Simulation summary

Q: What does DFT (r2SCAN) give for Ce2OsRhAs2O2 in P-4m2?
A: The density of states at the Fermi level with spin-orbit coupling is 0.49 per eV per atom.

Q: What does DFT (r2SCAN) give for HfRuRhSn in I-4m2?
A: The density of states at the Fermi level with spin-orbit coupling is 0.26 per eV per atom.

Q: What does DFT (r2SCAN) give for Sr3GaIrO7 in Cm?
A: The density of states at the Fermi level with spin-orbit coupling is 0.24 per eV per atom.

Task: estimate the DFT (r2SCAN) result for Heusler YbNi₂Sn.
Answer: density of states at the Fermi level with spin-orbit coupling 1.85 per eV per atom